Calculated properties

Au on Si's site next to interstitial F in diamond cubic Si (Fd-3m) (net spin 1 μB at charge +1 and 2 μB at charge 0) was studied in HSE (remark: it has rearranged away from the named sites; the spin is unsure; such barriers missed their lab check, and real ones can be far lower), where its ΔEb for e⁻ capture (Marcus), initial charge state +1 equals 1.03 eV and its Marcus-theory energy barrier to hole capture, initial charge 0 equals 0.21 eV.

An O atom (bonded to 1 In, 1 Ga and 1 Zn; 3.67 Å from the defect) at interstitial H (charge -1; as a hydroxyl; nearest metals Ga at 2.5 Å, Ga at 2.7 Å, In at 2.8 Å, Ga at 3.2 Å and Zn at 3.2 Å) in amorphous InGaZnO4 was studied in HSE06 on r2SCAN geometries (remark: such values missed their lab check; a learned potential made the glass; it may ionize in a larger cell; metals trap two of the electrons, and in HSE06 such forms are almost never as stable as charge +1; includes a lasting rearrangement of the glass), where its ¹⁷O quadrupole coupling C_Q (eQV_zz/h) equals 5.69 MHz.

A Si atom (in ISi; bonded to I, and to 3 Cu of the surface) of reacted SiI4 (split into ISi (on Cu) and 3 × I (on Cu)) on bare (111)-oriented copper surface (coverage = 1.14/nm2) was studied in r2SCAN on r2SCAN+rVV10 geometries (remark: other products may be lower), where its Bader atomic charge q(Si) in the electronic ground state equals 0.74 e, its Bader charge of Si with the core hole (hole charge included) equals -0.18 e and its gain in QTAIM electron population of the adsorbate due to the core hole (exaggerates the charge transfer) equals 1.53.

Tricarbonyl(trimethylenemethane)ruthenium adsorbed on a full inhibitor layer of trimethoxy(phenyl)silane (bound by SiPh(OMe)3 + H* → SiC8H11O2* + CH4O; 2.1 per nm²), less one molecule per cell, on amorphous SiO2 with 4.1 OH per 100 Å² of surface (surface cell area 1.45 nm²) was studied in transition-state theory on optB88-vdW//r2SCAN+rVV10 (remark: not checked against measurements; one patch of a glass that a learned potential made; the reference layer relaxed to a lower form; the slab has a lower form; with estimated vibrations), where its activation energy for molecular desorption from the Arrhenius equation at 250 °C equals 0.88 eV, its log10 of the molecular desorption rate constant in s⁻¹ at 150 °C equals 7.1, its log10 of the molecular desorption rate constant in s⁻¹ at 250 °C equals 9.1 and its log10 of the molecular desorption rate constant in s⁻¹ at 350 °C equals 10.4.

Within r2SCAN+rVV10//rev-vdW-DF2, the reaction Mo(N(CH3)2)4(g) + 2 CH3CH(CH3)OH(g) → Mo(s) + 2 CH3C(CH3)O(g) + 4 HN(CH3)2(g) (remark: this method missed its lab check, putting depositions too far uphill) is found to have an electronic contribution to the reaction energy of -0.07 eV, a free energy of reaction, ΔGr, at 200 °C and a partial pressure of 1 bar for each gas of -2.57 eV, a free energy of reaction, ΔGr, at 300 °C and a partial pressure of 1 bar for each gas of -3.06 eV and a free energy of reaction, ΔGr, at 400 °C and a partial pressure of 1 bar for each gas of -3.55 eV.

Within DD-PBE0 on HSE06 geometries, interstitial B in monoclinic HfO2 (P21/c) (charge -2, spin 1/2, about C1 symmetry, nucleus: O with 1 B at 1.48 Å and 3 Hf at 2.08 to 2.24 Å, 1.48 Å from the atom with the most spin) (remark: this charge is never the stable one) is found to have an a_iso(¹⁷O) of -10.7 MHz, an anisotropic part b of the ¹⁷O hyperfine interaction (A∥ = a_iso + 2b) of -13.6 MHz, a CQ(¹⁷O) of -1.84 MHz and a spin-up minus spin-down electron count in the atom's Voronoi cell of 0.085 electrons.

Within rev-vdW-DF2, breakdown of Ru(PF3)5* into Ru(PF3)4* and PF3* on an Ru(0001) surface carrying a preadsorbed N layer of 3.8 atoms per nm² (supercell area of 1.59 nm²) (remark: the barrier may be too high, as the path starts above the reactants' lowest state; further bonds break past the saddle) is found to have a stretched Ru-P bond length in the TS geometry (bond breaking) of 3.05 angstrom, a magnitude of the imaginary vibrational wavenumber at the saddle point, slab kept rigid of 130 1/cm, a Bader charge on the adsorbate in the transition state (net) of -0.31 e and a zero-point energy correction to the forward activation energy of -0.08 eV.

the aqueous cleavage of the Si-O bond of Si(CH3)(OH)2-OSiH3 (a cluster model of a low-k organosilicate) by NH2OH (by its O) (associative pathway, 3 additional explicit waters, etchant concentration 1 mol/L) was studied in ωB97M-V/C-PCM//B3LYP-D4 (remark: this method missed its lab check), where its Gibbs energy change ΔG for forming the prereaction complex from the separated reactants at 25 °C equals 26.4 kJ/mol, its Gibbs energy of activation Δ‡G for TS1 measured from the isolated reactants (formation of the Si-O bond, 25 °C) equals 62.3 kJ/mol, its Gibbs free energy of the intermediate (adduct) relative to the separated reactants at 25 °C equals 56.1 kJ/mol, its ΔG‡(TS2) with respect to the separated reactants for Si–O bond scission at 25 °C equals 101.0 kJ/mol and its Gibbs free energy of the product complex relative to the separated reactants at 25 °C equals 44.6 kJ/mol.

Within HSE06-D3(BJ)//r2SCAN+rVV10 with a ωB97M-V cluster correction, the etch step (*Ge)2(*GeCl)SiCl + HCl(g) → (*Ge)(*GeCl)SiCl2 + *GeH (HCl breaking the Si-Ge back bond) on dimerized Si0.5Ge0.5(100)-(2×1) with all dimer atoms singly capped by chlorine (Si site, starting coordination 1 Cl (2.04 Å) + 3 Ge (2.38, 2.39, 2.46 Å), rupture of the 2.38 Å bond, lateral cell area 1.22 nm²) (remark: r2SCAN+rVV10 missed its lab check on barriers; one random arrangement of the alloy) is found to have an activation energy from the adsorbed state of 1.88 eV, an ETS (relative to separated reactants) of 1.72 eV, an energy barrier for the reverse reaction of 1.43 eV and an overall Ea (max. rise from any state to a later state) of 1.88 eV.

Within GGA-PBEsol, (Ca, Ti)-codoped w-AlN with Ca on 16.7% and Ti on 16.7% of cation sites ((0001) layer biaxially strained by +1%, one Al32Ca8Ti8N48 quasirandom cell, no configurational averaging) (remark: not checked against measurements) is found to have an ε⊥^S (static, E ⊥ c) of 11.02 and a κ33 (static, fixed strain) of 13.82.

orthorhombic antipolar Hf0.5Zr0.5O2 (space group No. 61, Pbca) containing lutetium on 18.8% of its cation sites and charge-balancing oxygen vacancies on 4.69% of its O sites (stress-free, Hf13Zr13Lu6O61 SQS supercell, one configuration) was studied in GGA-PBEsol (remark: not checked against measurements; the polar phase is strongly distorted; a more distorted form of the stress-free antipolar phase is lower), where its relative energy (polar Pca2_1 phase = 0) equals -12.4 meV per formula unit.

A C atom (bonded to 2 C and N) of intact adsorbed aniline on clean C54-TiSi2(001) (coverage = 0.64/nm2) was studied in RPBE ΔSCF on r2SCAN+rVV10 geometries (remark: its lab check passed, but had no case like this; the thin slab distorts; the surface is metastable, as it has a lower form; a bond of the surface opens), where its C 1s core-level binding energy relative to EF (calibrated against one experimental peak) equals 285.85 eV.